DFT (r2SCAN) run on tetragonal Ag4Cl5Na (I4/mmm) finished: unit-cell edge length a = 3.925 Å, c-axis lattice parameter = 27.73 Å, density = 4.913 g/cc, ⟨d_NN⟩ = 2.767 Å, shortest interatomic distance = 2.762 Å
DFT (r2SCAN) run on orthorhombic NiO4Zn2 (Imma) finished: unit-cell edge length a = 5.752 Å, unit-cell edge length b = 5.778 Å, c-axis lattice parameter = 8.512 Å
DFT (r2SCAN) run on tetragonal In2SbTe (P4/mmm) finished: unit-cell edge length a = 4.364 Å, c-axis lattice parameter = 6.110 Å
DFT (r2SCAN) run on triclinic Al2As6BGa3 (P1), Ge-on-Al substitution (Ge_Al) (site 1 of 2), 1 of 4 replaced finished: unit-cell edge length a = 3.926 Å, unit-cell edge length b = 6.797 Å, c-axis lattice parameter = 10.37 Å, average distance from the dopant site to its 4 nearest neighbors = 2.504 Å, per-atom volume change ΔV/V_0 = 0.891 %
DFT-PBEsol run on monoclinic Pb7Se5Te2 (C2/m), In-on-Pb substitution (In_Pb) (site 1 of 4), 1 of 21 replaced finished: unit-cell edge length a = 7.573 Å, unit-cell edge length b = 4.380 Å, c-axis lattice parameter = 25.06 Å, average distance from the dopant site to its 6 nearest neighbors = 2.936 Å, per-atom volume change ΔV/V_0 = -0.704 %
DFT (r2SCAN) run on rhombohedral tetracesium lead hexabromide, Au-on-Pb substitution (Au_Pb), 1 of 4 replaced finished: unit-cell edge length a = 13.72 Å, c-axis lattice parameter = 17.42 Å, average distance from the dopant site to its 6 nearest neighbors = 2.885 Å, per-atom volume change ΔV/V_0 = -0.625 %
r2SCAN+D3(BJ) run on 4H-SnS2 (P63mc), Te substituting for Sn, 1 in 18 finished: unit-cell edge length a = 3.668 Å, c-axis lattice parameter = 11.92 Å, average distance from the dopant site to its 6 nearest neighbors = 2.656 Å, per-atom volume change ΔV/V_0 = 0.474 %
DFT (r2SCAN) run on hexagonal NiPV (P-62m), O-on-P substitution (O_P) (3-fold site), 1 of 9 replaced finished: unit-cell edge length a = 5.811 Å, c-axis lattice parameter = 3.544 Å, average distance from the dopant site to its 3 nearest neighbors = 1.858 Å, per-atom volume change ΔV/V_0 = 0.506 %
DFT (r2SCAN) run on rhombohedral AlCTi3 (R-3m), Cd-on-Al substitution (Cd_Al), 1 of 7 replaced finished: unit-cell edge length a = 5.904 Å, c-axis lattice parameter = 7.228 Å, average distance from the dopant site to its 12 nearest neighbors = 2.998 Å, per-atom volume change ΔV/V_0 = 0.522 %
DFT-PBEsol run on monoclinic LaRh9Sc2 (C2/m), Ni-on-Rh substitution (Ni_Rh) (12-fold site), 1 of 27 replaced finished: unit-cell edge length a = 8.940 Å, unit-cell edge length b = 5.159 Å, c-axis lattice parameter = 8.971 Å, average distance from the dopant site to its 12 nearest neighbors = 2.781 Å, per-atom volume change ΔV/V_0 = -0.531 %
DFT (r2SCAN) run on monoclinic Co5Ni4Ru (Pm) finished: unit-cell edge length a = 4.302 Å, unit-cell edge length b = 4.058 Å, c-axis lattice parameter = 6.659 Å, β angle of the conventional unit cell = 108.7 degrees
hybrid DFT (HSE06) run on monoclinic HgSSeZn (Pm) finished: unit-cell edge length a = 6.691 Å, unit-cell edge length b = 4.081 Å, c-axis lattice parameter = 7.151 Å
r2SCAN+rVV10 run on trigonal Bi4GeTe7 (P-3m1), Li-on-Bi substitution (Li_Bi) (site 2 of 2), 1 of 12 replaced finished: unit-cell edge length a = 4.326 Å, c-axis lattice parameter = 24.13 Å, average distance from the dopant site to its 6 nearest neighbors = 3.043 Å, per-atom volume change ΔV/V_0 = -2.698 %
DFT-PBEsol run on tetragonal CoFe4NiPd2 (P4mm) finished: unit-cell edge length a = 2.639 Å, c-axis lattice parameter = 13.85 Å, density = 9.534 g/cc, ⟨d_NN⟩ = 2.515 Å, shortest interatomic distance = 2.400 Å
hybrid DFT (HSE06) run on monoclinic AlGaP2 (C2), B-on-Ga substitution (B_Ga) (site 3 of 3), 8.33% B substitution finished: unit-cell edge length a = 5.427 Å, unit-cell edge length b = 16.30 Å, c-axis lattice parameter = 5.432 Å, average distance from the dopant site to its 4 nearest neighbors = 2.055 Å, per-atom volume change ΔV/V_0 = -2.196 %
DFT (r2SCAN) run on monoclinic Ba2LaO9Ti3 (P2/m), Nb-on-Ti substitution (Nb_Ti) (site 2 of 2), 1 of 6 replaced finished: unit-cell edge length a = 5.657 Å, unit-cell edge length b = 3.986 Å, c-axis lattice parameter = 8.934 Å, average distance from the dopant site to its 6 nearest neighbors = 2.015 Å, per-atom volume change ΔV/V_0 = 1.564 %
DFT (r2SCAN) run on triclinic As2Ga5In2Sb5 (P1), Si-on-Ga substitution (Si_Ga) (site 2 of 5), 1 of 10 replaced finished: unit-cell edge length a = 4.379 Å, unit-cell edge length b = 9.565 Å, c-axis lattice parameter = 10.58 Å, average distance from the dopant site to its 4 nearest neighbors = 2.507 Å, per-atom volume change ΔV/V_0 = -0.065 %
DFT-PBEsol run on trigonal Br6CdCsSc (P312) finished: unit-cell edge length a = 6.988 Å, c-axis lattice parameter = 8.043 Å, density = 3.758 g/cc, ⟨d_NN⟩ = 2.759 Å, shortest interatomic distance = 2.642 Å
DFT-PBEsol run on rhombohedral Fe17H3Th2 (R-3m) finished: unit-cell edge length a = 8.434 Å, c-axis lattice parameter = 12.08 Å
DFT-PBEsol run on cubic Ga2IrLi (Fm-3m), Si-on-Ga substitution (Si_Ga), 1 of 16 replaced finished: unit-cell edge length a = 6.009 Å, average distance from the dopant site to its 8 nearest neighbors = 2.538 Å, per-atom volume change ΔV/V_0 = -0.409 %
hybrid DFT (HSE06) run on tetragonal AlGaSe4Sr (P4/nbm) finished: unit-cell edge length a = 7.809 Å, c-axis lattice parameter = 6.234 Å, density = 4.370 g/cc, ⟨d_NN⟩ = 2.526 Å, shortest interatomic distance = 2.393 Å
DFT (r2SCAN) run on hexagonal bromide of Millon's base (P6_3/mmc), Te-on-Br substitution (Te_Br) (6-fold site), 1 of 8 replaced (remark: doubtful: the k-mesh, or the interpolation on it, may be too coarse) finished: unit-cell edge length a = 6.677 Å, c-axis lattice parameter = 11.32 Å, average distance from the dopant site to its 6 nearest neighbors = 3.338 Å, per-atom volume change ΔV/V_0 = 0.288 %
DFT (r2SCAN) run on tetragonal As4GeHg2Si (I-4), Ga-on-Hg substitution (Ga_Hg) (site 1 of 2), 1 of 8 replaced finished: unit-cell edge length a = 5.931 Å, c-axis lattice parameter = 11.22 Å, average distance from the dopant site to its 4 nearest neighbors = 2.520 Å, per-atom volume change ΔV/V_0 = -0.476 %
DFT (r2SCAN) run on Ti3MoNi2 (P4/mmm) finished: unit-cell edge length a = 3.109 Å, c-axis lattice parameter = 8.799 Å